{"formula": "surface reaction CH3CH2OH(ads) + F(ads) → CH3CH2O(ads) + HF(ads) on Ru(0001)", "xc": "harmonic transition-state theory on r2SCAN+rVV10//rev-vdW-DF2", "remark": "the same calculation in rev-vdW-DF2 missed its lab check on barriers", "lg(k_rev/s⁻¹) at 300 °C, site-normalised, unit coverages": 11.5}
{"formula": "ZrNiP2 (zirconium nickel phosphide)", "sg": "P4/nmm", "case": "r2SCAN-optimized geometry", "xc": "LAK", "average carrier speed at the Fermi level [×10⁵ m/s]": 6.18}
{"formula": "α-Ti", "sg": "P63/mmc", "case": "Cu migration by the vacancy mechanism, path: the lowest for long-range travel within one plane, on Ti's site, paired with a vacancy of Ti", "xc": "GGA-PBEsol", "remark": "a rival form or path lies close; this method missed its lab check", "lowest eigenvalue of the saddle-point elastic dipole tensor relative to the orientation-averaged ground state (positive for lattice expansion) [eV]": -0.9, "middle principal value of the elastic dipole difference between the transition state and the orientational average of the ground state, positive for expansion [eV]": -0.5, "max. principal value of the migration dipole tensor, transition state minus orientational average of the ground state (> 0 for expansion) [eV]": 6.4}
{"formula": "amorphous InGaZnO4 generated with a cooling rate of 270 K/ps", "case": "O atom (bonded to 3 In and 1 Ga; 3.56 Å from the defect) at an O vacancy holding one H (charge +1; as H on metal; the missing O was bonded to 2 In and 1 Ga; nearest metals Ga at 1.9 Å, In at 2.3 Å, In at 2.6 Å, Zn at 2.8 Å and In at 3.1 Å)", "xc": "HSE06 on r2SCAN geometries", "remark": "such values missed their lab check; a learned potential made the glass; the sign means little, as η is near 1", "oxygen-17 quadrupolar coupling C_Q [MHz]": -1.29}
{"formula": "gas-phase reaction InH3(OH2) → InH3 + H2O", "xc": "PBE0-D3(BJ)", "remark": "this method missed its lab check", "bond dissociation energy at 298 K (as an enthalpy) [kJ/mol]": 42.2, "ΔS_rxn at 298 K and 1 bar [J/(mol K)]": 104}
{"formula": "gaseous GeCl3I⁻", "case": "doublet, anion of: trichloroiodogermane", "xc": "ωB97X-D3(BJ)", "ZPE [eV]": 0.103, "ω_min (harmonic) [cm-1]": 41, "highest harmonic vibrational frequency [cm-1]": 363}
{"formula": "amorphous mixed oxide of indium, gallium and zinc in the atomic proportions 1:3:2", "case": "Ga atom (bonded to 4 O at 1.83 to 1.85 Å), defect-free, melt-quenched sample 3", "xc": "LAK on r2SCAN geometries", "remark": "such values missed their lab check; a learned potential made the glass", "⁷¹Ga quadrupolar coupling constant C_Q [MHz]": 15.8}
{"formula": "bare β-Si3N4(0001)", "case": "C atom (in CH3; bonded to 3 H, and to Si of the surface) of reacted SiMe3(NMe2) (split into C4H11NSi (on N and Si), H (on N) and CH3 (on Si)), coverage 0.67 per nm²", "xc": "PBEsol ΔSCF on r2SCAN+rVV10 geometries", "remark": "not checked against measurements; the surface is metastable, as it has a lower form; other products may be lower", "shift in carbon 1s binding energy from its value for C bonded to 3 H and one Si in N,N-dimethyltrimethylsilylamine vapour [eV]": -0.47}
{"formula": "Si-N bond breaking in silicon oxynitride (modeled by the cluster Si(OSiH3)(NH2)2-NHSiH3) by H2O with assistance from H3PO4 in aqueous solution", "case": "1 M etchant, 3 more waters treated explicitly, associative channel", "xc": "PBE0-D3(BJ)/SMD//B3LYP-D4", "remark": "this method missed its lab check", "relative Gibbs energy of adduct IM7 at 25 °C (separated reactants = 0) [kJ/mol]": -14.2, "Gibbs energy of the eighth transition state relative to the separated reactants (Si-N breaks, 25 °C) [kJ/mol]": 6.0, "G_rel of the product complex (25 °C, reference: infinitely separated reactants) [kJ/mol]": -75.5}
{"formula": "a-Ga-Zn-O (cation ratio Ga:Zn = 5:1)", "case": "Ga atom (with a share of the trapped electrons; neighbours O at 1.94, 1.96, 1.96 and 1.98 Å; nearest metal Ga at 2.58 Å; 1.76 Å from the defect) at an O vacancy (charge 0; the missing O was bonded to 2 Ga and 1 Zn; nearest metals Ga at 1.6 Å, Ga at 1.8 Å, Zn at 2.5 Å, Ga at 3.0 Å and Ga at 3.3 Å)", "xc": "HSE06 on r2SCAN geometries", "remark": "such values missed their lab check; a learned potential made the glass", "⁷¹Ga quadrupolar coupling constant C_Q [MHz]": 20.0, "electric field gradient asymmetry parameter": 0.39}
{"formula": "amorphous Si2N2O with 1.7 NH2, 3.4 OH and 3.4 NH per nm²", "case": "surface Si atom (bonded to 4 N; 2.6 Å below the surface's top heavy atom)", "xc": "r2SCAN ΔSCF on r2SCAN+rVV10 geometries", "remark": "its lab check passed, but had no case like this; one small patch, and a learned potential made the glass; the surface is metastable, as it has a lower form", "Si 2p3/2 XPS binding energy on the vacuum scale with single-line experimental calibration [eV]": 106.60, "ΔBE(Si 2p3/2) vs. the substrate peak [eV]": -0.06, "Si 2p3/2 core-level shift excluding final-state screening, relative to the same line of the substrate [eV]": 0.01, "Si 2p3/2 core-level shift from the substrate line (final-state part only) [eV]": -0.07}
{"formula": "unsupported 2-cation-layer HfO2 (110) slab cleaved from the tetragonal P42/nmc phase", "case": "Miller indices referred to a 3.6 × 3.6 × 5.2 Å cell, 2 H2O adsorbed per 26 Å² surface cell on each side", "xc": "HSE06 on r2SCAN+rVV10 geometries", "remark": "not checked against measurements; sensitive to the arrangement of H", "size of the vacuum-level shift from one face to the other [eV]": 0.01}